tetragonal (P42/nmc) HfO2 with Zr on 25% of the cation sites (stress-free, one quasi-random Hf24Zr8O64 cell) was studied in DFT-PBEsol (remark: the same calculation in r2SCAN+rVV10 missed its lab check), where its relative energy with respect to the ferroelectric Pca2_1 phase equals 62.9 meV per formula unit.
Within DFT (LDA), Ce-doped monoclinic (P21/c) HfO2 with 12.5% of the cation sites substituted, the dopants filling adjacent cation planes in turn, normal to the polar phase's c axis (stress-free, Hf28Ce4O64 cell) (remark: not checked against measurements) is found to have a relative energy with respect to the ferroelectric Pca2_1 phase of -16.6 meV per formula unit.
antipolar orthorhombic (Pbca) Hf0.5Zr0.5O2 with In on 3.12% of the cation sites and Ta on 3.12% of the cation sites (stress-free, one quasi-random Hf15Zr15InTaO64 cell) was studied in DFT-PBEsol (remark: not checked against measurements), where its relative energy with respect to the ferroelectric Pca2_1 phase equals -14.2 meV per formula unit.
antipolar orthorhombic (Pbca) ZrO2 with Ca on 3.12% of the cation sites and Ta on 6.25% of the cation sites (stress-free, one quasi-random Zr29Ta2CaO64 cell) was studied in r²SCAN+rVV10 (remark: not checked against measurements), where its relative energy with respect to the ferroelectric Pca2_1 phase equals -14.3 meV per formula unit.
Within DFT-PBEsol, Ca-doped antipolar orthorhombic Pbca ZrO2 with 6.25% Ca on the cation sites and 3.12% charge-compensating O vacancies on the O sites (stress-free, one quasi-random Zr30Ca2O62 cell) (remark: not checked against measurements; the polar phase is strongly distorted) is found to have a relative energy with respect to the ferroelectric Pca2_1 phase of -11.3 meV per formula unit.
Within DFT-r2SCAN, ZrO2 in the tetragonal P42/nmc structure with Mg replacing 9.38% of the cations, charge-balanced by vacancies on 4.69% of the O sites (stress-free, one quasi-random Zr29Mg3O61 cell) (remark: the same calculation in r2SCAN+rVV10 missed its lab check; a more distorted form of the stress-free polar phase is lower) is found to have a relative energy with respect to the ferroelectric Pca2_1 phase of -35.3 meV per formula unit.
antipolar orthorhombic (Pbca) Hf0.5Zr0.5O2 with In on 18.8% of the cation sites and compensating vacancies on 4.69% of the O sites (stress-free, one quasi-random Hf13Zr13In6O61 cell) was studied in HSE06 on r²SCAN+rVV10 geometries (remark: not checked against measurements; the polar phase is strongly distorted; a more distorted form of the stress-free polar phase is lower), where its relative energy with respect to the ferroelectric Pca2_1 phase equals -20.1 meV per formula unit.
Within DFT-PBEsol, baddeleyite-type (P21/c) Hf0.5Zr0.5O2 with 6.25% W substitution and 3.12% charge-compensating vacancies, both as a share of cation sites (stress-free, one quasi-random Zr15Hf14W2O64 cell) (remark: not checked against measurements) is found to have a relative energy with respect to the ferroelectric Pca2_1 phase of -48.4 meV per formula unit.
Y/Nb-codoped Hf0.5Zr0.5O2 in the antipolar Pbca phase, 12.5 cation% Y and 12.5 cation% Nb (stress-free, one quasi-random Hf12Zr12Y4Nb4O64 cell) was studied in HSE06 on r²SCAN+rVV10 geometries (remark: not checked against measurements), where its relative energy with respect to the ferroelectric Pca2_1 phase equals -5.2 meV per formula unit.
Within DFT (LDA), La-doped antipolar orthorhombic Pbca Hf0.5Zr0.5O2 with 12.5% La on the cation sites and 3.12% charge-compensating O vacancies on the O sites (stress-free, one quasi-random Hf14Zr14La4O62 cell) (remark: not checked against measurements) is found to have a relative energy with respect to the ferroelectric Pca2_1 phase of -1.9 meV per formula unit.
Within DFT (LDA), Ge-doped monoclinic Hf0.5Zr0.5O2 (P21/c) with 6.25% of cation sites doped and uncompensated O vacancies on 1.56% of O sites (stress-free, one quasi-random Hf15Zr15Ge2O63 cell) (remark: not checked against measurements) is found to have a relative energy with respect to the ferroelectric Pca2_1 phase of -38.1 meV per formula unit.
antipolar orthorhombic (Pbca) ZrO2 with Ge on 3.12% of the cation sites (stress-free, one quasi-random Zr31GeO64 cell) was studied in DFT-PBEsol (remark: not checked against measurements), where its relative energy with respect to the ferroelectric Pca2_1 phase equals 1.5 meV per formula unit.
Within DFT-PBEsol, tetragonal (P42/nmc) Hf0.5Zr0.5O2 with Y on 12.5% of the cation sites, Ti on 6.25% of the cation sites and compensating vacancies on 3.12% of the O sites (stress-free, one quasi-random Hf13Zr13Y4Ti2O62 cell) (remark: the same calculation in r2SCAN+rVV10 missed its lab check; the tetragonal cell is distorted, and is tetragonal only on average) is found to have a relative energy with respect to the ferroelectric Pca2_1 phase of -21.3 meV per formula unit.
antipolar orthorhombic (Pbca) ZrO2 with Y on 12.5% of the cation sites and Mo on 6.25% of the cation sites (stress-free, one quasi-random Zr26Y4Mo2O64 cell) was studied in HSE06 on r²SCAN+rVV10 geometries (remark: not checked against measurements), where its relative energy with respect to the ferroelectric Pca2_1 phase equals 6.3 meV per formula unit.
Within DFT-PBEsol, antipolar orthorhombic (Pbca) Hf0.5Zr0.5O2 with Ga on 12.5% of the cation sites and Nb on 12.5% of the cation sites (stress-free, one quasi-random Hf12Zr12Ga4Nb4O64 cell) (remark: not checked against measurements) is found to have a relative energy with respect to the ferroelectric Pca2_1 phase of 14.3 meV per formula unit.
Within DFT-PBEsol, tetragonal (P42/nmc) HfO2 doped with 9.38 at.% Ti (cation basis) (stress-free, one quasi-random Hf29Ti3O64 cell) (remark: the same calculation in r2SCAN+rVV10 missed its lab check; the tetragonal cell is distorted, and is tetragonal only on average) is found to have a relative energy with respect to the ferroelectric Pca2_1 phase of 42.5 meV per formula unit.